First-principles data

- Sr2Cr3As2O2 in I4/mmm, non-spin-polarized: DFT (PBEsol) density of states within about 0.4 eV of the Fermi level 1.000 states/eV per atom, energy relative to the ferromagnetic start 242.9 meV per Cr atom
- HgPb3S2SeTe in I4mm: SCAN+rVV10 density of states within about 0.4 eV of the Fermi level 0.181 states/eV per atom
- Sc6SnGeS4 in C2/m: r2SCAN meta-GGA density of states within about 0.4 eV of the Fermi level 0.504 states/eV per atom
- VCuTe2 in P21/m, spins up-up-down-down: r2SCAN meta-GGA density of states within about 0.4 eV of the Fermi level 0.408 states/eV per atom, largest spin moment on one atom 2.002 μB, energy relative to the parallel start 77.99 meV per V atom